| Formula | Symmetry | System | Functional | Remark | Result | lab value |
|---|---|---|---|---|---|---|
| TaW₅(100) slab | P2/m, No. 10 | slab thickness = 8.2 Å | optB88-vdW | - | E_vac − E_F 4.38 eV | - |
| PdNiGeSi | - | (100)-oriented film, approximately 8 Å thick, indexed in the ordered unit cell, with Ta on the outermost Ge sites | DFT (PBE) | - | average distance from each atom to its closest neighbor 2.384 Å; vertical distance between the top and bottom atoms 6.926 Å; substituent–host nearest-neighbor distance in the film 2.506 Å | - |
| Tl | - | (0001) film, about 14 Å thick, with In for the outermost Tl | DFT (PBE) | - | DOS within ~0.2 eV of E_F 0.561 states/eV per atom | - |
| Li₂Mg₄CoAu(11-20) slab | R-3m, No. 166 | slab thickness = 9.0 Å | DFT (PBEsol) | - | E_vac − E_F 3.88 eV | - |
| Fe₂NiB₃ | Cmcm, No. 63 | - | DFT (PBEsol) | - | formation energy -0.41 eV atom⁻¹ | - |
| ferroelectric lithium metaniobate(11-20) slab | R3c, No. 161 | slab thickness = 7.6 Å | HSE06@PBE | - | electron affinity χ 3.64 eV | LiNbO3 (R3c): electron affinity = 1.5 eV |
| tin monophosphide(100) slab | I4mm, No. 107 | slab thickness = 5.7 Å | RPBE | - | E_vac − E_F 4.65 eV | - |
| Zr₂TaC₃(10-10) slab | P-3m1, No. 164 | slab thickness = 5.6 Å | DFT-LDA | - | DOS within ~0.2 eV of E_F 0.386 states/eV per atom | - |
| elemental tantalum | - | (110)-oriented film, about 9 Å thick, with niobium in place of the outermost tantalum | MS2 | - | E_vac − E_F 4.65 eV | - |
| In₄Al₂B₂SbAs₇ | Amm2, No. 38 | - | DFT-LDA | doubtful: the gap is so narrow that the bands may be inverted | m_e* 0.04 m₀ | - |
| In4AlGaP3As3 | Cm | - | DFT (PBEsol) | - | calculated E_gap 0.31 eV | - |
| Ge3Si3C2 | P3m1 | Al substituting for Si (site 2 of 3), 1 in 12 | DFT (PBEsol) | - | substitutional energy -1.41 eV | - |
| TiCrCl₆ | R3, No. 146 | two-dimensional structure, 2-layer | rev-vdW-DF2 | - | average distance from each atom to its closest neighbor 2.370 Å; vertical distance between the top and bottom atoms 8.495 Å; average interlayer spacing 5.775 Å | - |
| NaLiTaNbO₆ | C2, No. 5 | - | DFT (PBE) | - | directionally averaged hole effective mass (harmonic mean) 2.093 m₀ | - |
| GaAl₂As₃ | - | (100)-oriented film, slab thickness ca. 8 Å, Miller indices {110} in the underlying cubic lattice, Sb substitution at the outermost As positions | HSE06@PBE | - | valence band maximum below the vacuum level 4.99 eV | - |
| PbSnO₂ | P2₁/m, No. 11 | two-dimensional structure, 2-layer | rev-vdW-DF2 | - | cleaving energy 0.38 J m-2 | - |
| AgCuAl | - | (100)-oriented film, with a thickness of about 8 Å | r2SCAN meta-GGA | - | E_vac − E_F 4.15 eV | - |
| Li₃Al₂ | R-3m, No. 166 | - | r2SCAN meta-GGA | - | DOS within ~0.2 eV of E_F 0.185 states/eV per atom | - |
| PbCdSSe | R3m, No. 160 | - | PET-MAD-S 1.6 (machine-learned potential) | - | atomic volume 24.9 Å3/atom | - |
| B2 YRh | Pm-3m | (110) surface, 9.6 Å film | DFT (PBE) | - | E_vac − E_F 3.56 eV | - |
| WMoS₄ | Cm, No. 8 | two-dimensional structure, 2-layer | DFT-LDA | doubtful | electron affinity χ 4.34 eV | - |
| FeCoB₂(010) slab | Amm2, No. 38 | slab thickness = 8.6 Å | DFT (PBE) | - | average distance from each atom to its closest neighbor 1.938 Å; height difference between the highest and lowest nuclei in the film 7.088 Å; shortest interatomic contact 1.768 Å | - |
| HfPdSi(010) slab | Pnma, No. 62 | slab thickness = 9.7 Å | SCAN | - | E_vac − E_F 4.51 eV | - |
| CdMg₃SeTe₃ | Pmm2, No. 25 | - | PET-MAD-S 1.6 (machine-learned potential) | - | bulk elastic modulus 38 GPa | - |
| Pt₂Pd₃ | - | (100)-oriented film, slab thickness ca. 8 Å, Miller indices {211} in the underlying cubic lattice, Ni substitution at the outermost Pd positions | DFT (PBE) | - | net magnetization 0.41 μB per atom | - |
| Mo2CoS4 | C2/m | - | r2SCAN meta-GGA | - | DOS within ~0.2 eV of E_F 0.389 states/eV per atom | - |
| SnGe | P-3m1, No. 164 | point defect P_Ge (next to 1 Ge and 3 Sn), 25% P substitution | r2SCAN meta-GGA | - | a-axis length 4.388 Å; lattice constant c 13.64 Å; mean dopant-site bond length (CN = 4) 2.542 Å; change in cell volume per atom -1.163 % | - |
| Ba₂TiSnO₆ | Amm2, No. 38 | point defect V_O⁰ (next to 1 Ti), 30-atom simulation cell, with respect to the elemental phases | SevenNet-l3i5 (machine-learned potential) | - | defect formation energy 5.00 eV | - |
| aluminum orthoniobate | Cmc2₁, No. 36 | - | DFT (PBE) | doubtful | directionally averaged hole effective mass (harmonic mean) 1.364 m₀ | - |
| rock-salt indium(II) selenide(110) slab | - | slab thickness = 4.2 Å | DFT (PBE) | - | DOS within ~0.2 eV of E_F 0.513 states/eV per atom | - |
| LaYTa₂O₈ | C2, No. 5 | point defect V_Ta⁰ (site 2 of 2), 24-atom simulation cell, with respect to the elemental phases | DFT (PBEsol) | - | defect formation energy 13.07 eV | - |
| BiSbSTe₂ | R3m, No. 160 | - | PBE+D3(BJ) | - | atomic volume 29.6 Å3/atom | - |